Computed values

With r2SCAN, we obtain for In1 P1 Sr1 in P3m1, no. 156 (on the lattice of SrInAs) a ⟨d_NN⟩ of 2.877 Å and an average distance from the P site to its 6 nearest neighbors of 2.919 Å.
With r2SCAN, we obtain for Mo1 N2 Zr1 in Pmmn, no. 59 (on the lattice of ZrTiN2) a ⟨d_NN⟩ of 2.190 Å and an average distance from the Mo site to its 6 nearest neighbors of 2.205 Å.
With r2SCAN, we obtain for La1 O6 Sc3 in R3̄, no. 148 (on the lattice of YSc3O6) a ⟨d_NN⟩ of 2.050 Å and an average distance from the La site to its 6 nearest neighbors of 2.369 Å.
Calculations on Ga2 Te5 in I4/m, no. 87 (+1.2% shear strain between [001] and [110]) with r2SCAN yield a ⟨d_NN⟩ of 2.705 Å, a shortest Ga–X distance (X in the first shell) of 2.649 Å and a longest Ga bond length in the first coordination shell of 2.653 Å.
Calculations on Br2 Cl4 Cs2 Se1 in I4/mmm, no. 139 (+3% biaxial strain in the (001) plane, other dimensions held) with r2SCAN yield a ⟨d_NN⟩ of 2.769 Å, a shortest Cl–X distance (X in the first shell) of 2.433 Å and a longest Cl bond length in the first coordination shell of 2.433 Å.
Calculations on Au2 Mg1 Ta1 in Pmmm, no. 47 (on the lattice of MgTaIr2) with PBEsol yield a ⟨d_NN⟩ of 2.715 Å and an average distance from the Au site to its 12 nearest neighbors of 2.808 Å.
With r2SCAN, we obtain for Br2 I1 Li1 in P6₃/mmc, no. 194 (+2% uniaxial strain along [1-100], other dimensions held) a ⟨d_NN⟩ of 2.746 Å, a shortest Br–X distance (X in the first shell) of 2.729 Å and a longest Br bond length in the first coordination shell of 2.834 Å.
With r2SCAN, we obtain for Al2 Si1 in P4/nmm, no. 129 (on the lattice of Mg2Si) a ⟨d_NN⟩ of 2.769 Å and a mean distance between the Al site and its first-shell neighbors of 2.914 Å.
With r2SCAN, we obtain for KAuTe2 in P4/mbm (on the lattice of KAuSe2) a ⟨d_NN⟩ of 2.828 Å and an average distance from the Te site to its 2 nearest neighbors of 2.628 Å.
With r²SCAN+D3(BJ), we obtain for Re1 S3 Te1 V1 in P3m1, no. 156 (on the lattice of MoReS3Te) a ⟨d_NN⟩ of 2.426 Å and an average distance from the V site to its 6 nearest neighbors of 2.360 Å.
Calculations on GeSc2Te4 in R-3m (+1.5% biaxial strain in the (0001) plane, other dimensions held) with r²SCAN+rVV10 yield a ⟨d_NN⟩ of 2.905 Å, a shortest Te–X distance (X in the first shell) of 2.846 Å and a longest Te bond length in the first coordination shell of 3.089 Å.
With r2SCAN, we obtain for MgAl₂O₄ spinel in Fd3̄m, no. 227 (-3% biaxial strain in the (110) plane, other dimensions held) a ⟨d_NN⟩ of 1.877 Å, a shortest O–X distance (X in the first shell) of 1.873 Å and a longest O bond length in the first coordination shell of 1.899 Å.
Calculations on BaSO3 in P21/m (on the lattice of BaSeO3) with r2SCAN yield a ⟨d_NN⟩ of 1.796 Å and an average distance from the S site to its 3 nearest neighbors of 1.540 Å.
With r²SCAN+rVV10, we obtain for Mo2SSe3 in C2/m (on the lattice of Zr2SSe3) a ⟨d_NN⟩ of 2.517 Å and an average distance from the Mo site to its 6 nearest neighbors of 2.599 Å.
Calculations on VZnBr4 in C2/m (on the lattice of VCdBr4) with r²SCAN+D3(BJ) yield a ⟨d_NN⟩ of 2.661 Å and an average distance from the Zn site to its 6 nearest neighbors of 2.661 Å.
Calculations on Au1 Ga1 in P6₃/mmc, no. 194 with PBEsol yield a ⟨d_NN⟩ of 2.644 Å, a lattice parameter a of 3.855 Å, a c-axis lattice parameter of 5.713 Å and an average distance from the Ga site to its 6 nearest neighbors of 2.644 Å.
Calculations on ordered W₀.₅Mo₀.₅Pt in P4/mmm, no. 123 (on the lattice of WMoRh2) with r2SCAN yield a ⟨d_NN⟩ of 2.731 Å and an average distance from the Pt site to its 12 nearest neighbors of 2.741 Å.
Calculations on Al1 As1 O4 in P2₁, no. 4 (on the lattice of AlPO4) with HSE06 yield a ⟨d_NN⟩ of 1.670 Å and an average distance from the As site to its 4 nearest neighbors of 1.663 Å.
Calculations on Cu2O3 in Fdd2 (on the lattice of Ag2O3) with r2SCAN yield a ⟨d_NN⟩ of 1.866 Å and an average distance from the Cu site to its 4 nearest neighbors of 1.936 Å.
Calculations on ordered Cd₀.₅Zn₀.₅Te in Pmc2₁, no. 26 (+3% shear strain between [100] and [001]) with r2SCAN yield a ⟨d_NN⟩ of 2.694 Å, a shortest Zn–X distance (X in the first shell) of 2.645 Å and a longest Zn bond length in the first coordination shell of 2.679 Å.
With r2SCAN, we obtain for Cd2 Cl1 I2 Mg1 P1 in Pm, no. 6 (on the lattice of MgCd2AsClI2) a ⟨d_NN⟩ of 2.596 Å and an average distance from the P site to its 4 nearest neighbors of 2.485 Å.
With r2SCAN, we obtain for Cd1 Ge1 O6 Zn3 in R3m, no. 160 (on the lattice of CdZn3SnO6) a ⟨d_NN⟩ of 2.001 Å and an average distance from the Ge site to its 7 nearest neighbors of 2.094 Å.
With r2SCAN, we obtain for Mg1 O5 Si2 in Cmcm, no. 63 (on the lattice of MgTi2O5) a ⟨d_NN⟩ of 1.886 Å and an average distance from the Si site to its 6 nearest neighbors of 1.927 Å.
With r2SCAN, we obtain for Ag1 K1 Li1 Te4 V1 in I4̄, no. 82 (on the lattice of KNaLiVTe4) a ⟨d_NN⟩ of 2.781 Å and an average distance from the Ag site to its 4 nearest neighbors of 2.894 Å.
Calculations on Ag1 Al1 Y1 in P6̄2m, no. 189 (on the lattice of YCuAl) with r2SCAN yield a ⟨d_NN⟩ of 2.734 Å and a mean distance between the Ag site and its first-shell neighbors of 2.787 Å.
Calculations on Cl1 Sb1 Se1 in P2₁/m, no. 11 (on the lattice of AsSeCl) with rVV10 yield a ⟨d_NN⟩ of 2.780 Å and an average distance from the Sb site to its 6 nearest neighbors of 2.823 Å.
With r2SCAN, we obtain for Ga2AlNP2 in P3m1 (+3% biaxial strain in the (0001) plane, other dimensions held) a ⟨d_NN⟩ of 2.170 Å, a shortest P–X distance (X in the first shell) of 2.331 Å and a longest P bond length in the first coordination shell of 2.361 Å.
Calculations on La2YGa in P4/mmm (on the lattice of La2YSn) with r2SCAN yield a ⟨d_NN⟩ of 3.434 Å and an average distance from the Ga site to its 12 nearest neighbors of 3.518 Å.
Calculations on Ba3 Cu2 O5 S2 Sc2 in I4/mmm, no. 139 (-2.25% uniaxial strain along [001], other dimensions held) with r2SCAN yield a ⟨d_NN⟩ of 2.300 Å, a shortest Sc–X distance (X in the first shell) of 1.971 Å and a longest Sc bond length in the first coordination shell of 2.085 Å.
Calculations on Hf1 S3 Se5 Sn3 in P3m1, no. 156 (+1.5% uniaxial strain along [11-20], other dimensions held) with r²SCAN+D3(BJ) yield a ⟨d_NN⟩ of 2.632 Å, a shortest Sn–X distance (X in the first shell) of 2.593 Å and a longest Sn bond length in the first coordination shell of 2.704 Å.
With r2SCAN, we obtain for ordered CaS₀.₅Se₀.₅ in P4/mmm, no. 123 (+1.5% biaxial strain in the (001) plane, other dimensions held) a ⟨d_NN⟩ of 2.914 Å, a shortest Ca–X distance (X in the first shell) of 2.914 Å and a longest Ca bond length in the first coordination shell of 2.958 Å.
With r2SCAN, we obtain for Hg1 S5 Sn4 in R3̄m, no. 166 (on the lattice of PbSn4S5) a ⟨d_NN⟩ of 2.910 Å and an average distance from the Hg site to its 6 nearest neighbors of 2.871 Å.